DFT results

Task: estimate the r2SCAN result for NbRh3Sn2 (Imma, No. 74).
Answer: NN Rh–Sn separation 2.68 Å and minimum Nb–Nb interatomic distance 2.72 Å

Task: estimate the r2SCAN result for Sc2Mg3Fe2 (Cmmm, No. 65).
Answer: minimum Fe–Fe interatomic distance 2.35 Å, NN Sc–Fe separation 2.72 Å, NN Mg–Fe separation 2.86 Å and minimum Mg–Mg interatomic distance 3.12 Å

Task: estimate the r2SCAN result for ZrIrIn5 (P4/mmm, No. 123).
Answer: NN Ir–In separation 2.73 Å, minimum In–In interatomic distance 3.00 Å and NN Zr–In separation 3.14 Å

Task: estimate the r2SCAN+U result for Nd4Ni3O10 (P21/c).
Answer: NN Ni–O separation 1.91 Å and NN Nd–O separation 2.33 Å

Task: estimate the r2SCAN result for Li2GdHoF8 (I-4).
Answer: NN Li–F separation 1.89 Å, NN Ho–F separation 2.23 Å and NN Gd–F separation 2.29 Å

Task: estimate the r2SCAN+rVV10 result for KSrHgSb (F-43m).
Answer: NN K–Sb separation 3.48 Å and NN Sr–Hg separation 3.48 Å

Task: estimate the r2SCAN result for BaAuAl2 (R-3m, No. 166).
Answer: NN Au–Al separation 2.61 Å and NN Ba–Al separation 3.57 Å

Task: estimate the r2SCAN result for NaNpPd2P2 (P-3m1).
Answer: NN Pd–P separation 2.37 Å, NN Np–P separation 2.97 Å and NN Na–Pd separation 3.06 Å

Task: estimate the r2SCAN result for SrLaPt2Ge4 (Amm2).
Answer: NN Pt–Ge separation 2.46 Å, NN La–Ge separation 3.29 Å and NN Sr–Ge separation 3.33 Å

Task: estimate the r2SCAN result for Rh2SnBi (Pmc2_1, No. 26).
Answer: NN Rh–Sn separation 2.63 Å and NN Rh–Bi separation 2.68 Å

Task: estimate the r2SCAN result for Ti5NiZn4 (P4/mmm, No. 123).
Answer: NN Ti–Ni separation 2.62 Å and NN Ti–Zn separation 2.77 Å

Q: What does r2SCAN+rVV10 give for Sb2OF8 (P2/c, No. 13)?
A: The NN Sb–O separation is 1.83 Å and the NN Sb–F separation is 1.84 Å.

Task: estimate the r2SCAN result for BaSrAu2 (P4/mmm, No. 123).
Answer: NN Sr–Au separation 3.30 Å and NN Ba–Au separation 3.46 Å

Task: estimate the r2SCAN+U+rVV10 result for CuCo2Cl6 (C2/c, No. 15).
Answer: NN Cu–Cl separation 2.25 Å and NN Co–Cl separation 2.27 Å

Q: What does r2SCAN+rVV10 give for C12H17KO (P21)?
A: The NN H–C separation is 1.08 Å, the NN C–O separation is 1.30 Å, the minimum C–C interatomic distance is 1.39 Å and the NN K–O separation is 2.52 Å.

Q: What does r2SCAN give for TaNb2Ru5B2 (P4/mbm)?
A: The NN Ru–B separation is 2.18 Å, the NN Ta–Ru separation is 2.63 Å and the NN Nb–B separation is 2.70 Å.

Task: estimate the r2SCAN result for Pd6Pt2Ge (P-1).
Answer: NN Pd–Ge separation 2.64 Å, NN Pt–Ge separation 2.64 Å and NN Pd–Pt separation 2.71 Å

Q: What does r2SCAN give for Nb2W5Mo5 (C2/m, No. 12)?
A: The minimum Mo–Mo interatomic distance is 2.73 Å, the NN W–Mo separation is 2.73 Å, the minimum W–W interatomic distance is 2.74 Å and the NN Nb–Mo separation is 2.75 Å.

Task: estimate the r2SCAN+U result for Ni7(PO4)6 (C2/m, No. 12).
Answer: NN P–O separation 1.48 Å and NN Ni–O separation 1.93 Å

Q: What does r2SCAN+rVV10 give for Rb2NpI5Cl (I4mm, No. 107)?
A: The NN Np–Cl separation is 2.56 Å, the NN Np–I separation is 2.95 Å and the NN Rb–I separation is 4.01 Å.

Task: estimate the r2SCAN+rVV10 result for La3SbSe6 (Cmc2_1, No. 36).
Answer: NN Sb–Se separation 2.63 Å and NN La–Se separation 2.95 Å

Q: What does r2SCAN+rVV10 give for C10H16CaCuO10 (P-1)?
A: The NN H–O separation is 0.97 Å, the NN H–C separation is 1.09 Å, the NN C–O separation is 1.23 Å, the minimum C–C interatomic distance is 1.52 Å, the NN Cu–O separation is 1.91 Å and the NN Ca–O separation is 2.33 Å.

Task: estimate the r2SCAN+U result for Sr4Fe3WO12 (P4/mmm, No. 123).
Answer: NN Fe–O separation 1.89 Å, NN W–O separation 1.90 Å and NN Sr–O separation 2.70 Å

Task: estimate the r2SCAN result for YRh2Bi (P4/mmm, No. 123).
Answer: NN Rh–Bi separation 2.94 Å and NN Y–Rh separation 2.94 Å

Q: What does r2SCAN give for D019 CrCo3 (P63/mmc)?
A: The minimum Co–Co interatomic distance is 2.43 Å and the NN Cr–Co separation is 2.51 Å.

Task: estimate the r2SCAN result for Zr6Fe2Cu (Immm, No. 71).
Answer: minimum Fe–Fe interatomic distance 2.10 Å, NN Zr–Fe separation 2.53 Å and NN Zr–Cu separation 2.80 Å

Q: What does r2SCAN+rVV10 give for FrTaCl6 (C2/c, No. 15)?
A: The NN Ta–Cl separation is 2.36 Å and the NN Fr–Cl separation is 3.59 Å.

Task: estimate the r2SCAN result for Ti2Fe3Ge (P6_3/mmc, No. 194).
Answer: minimum Fe–Fe interatomic distance 2.34 Å, NN Fe–Ge separation 2.46 Å and NN Ti–Fe separation 2.83 Å

Q: What does r2SCAN+U give for Mg2Ni2RhO6 (C2/m, No. 12)?
A: The NN Rh–O separation is 1.99 Å, the NN Ni–O separation is 2.02 Å and the NN Mg–O separation is 2.09 Å.

Task: estimate the r2SCAN+rVV10 result for C10H14NO5P (P2_1, No. 4).
Answer: NN H–O separation 1.00 Å, NN H–N separation 1.02 Å, NN C–H separation 1.08 Å, NN C–O separation 1.23 Å, minimum C–C interatomic distance 1.39 Å and NN P–O separation 1.50 Å

Task: estimate the r2SCAN result for La6Ru2Ag (C2/m).
Answer: NN La–Ru separation 2.42 Å and NN La–Ag separation 3.08 Å

Q: What does r2SCAN+rVV10 give for C26H34Br4Ru2 (P-1, No. 2)?
A: The NN C–H separation is 1.08 Å, the minimum C–C interatomic distance is 1.39 Å, the NN Ru–C separation is 2.15 Å and the NN Ru–Br separation is 2.56 Å.